Computed values

crystal	method	reaction barrier measured from the adsorbed reactant [eV]
surface reaction CH3CHCH_ads → CH2CHCH_ads + H_ads on single-crystal Cu(111)	RPBE//rev-vdW-DF2	1.42